First-principles data

Crystal & Symmetry & Theory & Computed band gap Eg [eV] \\
\hline
Ga4Al2As3NP2 & C2 & PBE0@PBE & 1.8 \\